{"compound": "a-SiO2 (4.1 OH/nm²)", "system": "C atom (in a molecule with no bond to the surface; bonded to 2 H, N and C; one of 4 alike) of intact adsorbed Zr(NEtMe)4, surface concentration Γ = 0.69 nm⁻²", "method": "r²SCAN on r²SCAN+rVV10 geometries", "remark": "one small patch, and a learned potential made the glass; the surface is metastable, as it has a lower form; at best metastable, as a reacted form is lower", "Bader charge of C (ground state) [e]": 0.37, "Bader charge of C (with the core hole, counting its charge) [e]": -0.76, "adsorbate's gain of Bader electrons with the core hole (which overstates the charge transfer)": 0.07, "range of the initial-state C 1s shifts over the like atoms (highest less lowest) [eV]": 0.32}
{"compound": "bare Ru(0001)", "system": "C atom (in C5H7CuO2; bonded to 3 H and C; C-C 1.51 Å) of the adsorbed product of the step Cu(acac)2 → Cu(acac)* + acac*, coverage 0.99 per nm²", "method": "r²SCAN on r²SCAN+rVV10 geometries", "remark": "the product may have lower forms", "Bader charge of C (ground state) [e]": -0.07, "Bader charge of C (with the core hole, counting its charge) [e]": -1.12, "adsorbate's gain of Bader electrons with the core hole (which overstates the charge transfer)": 0.67}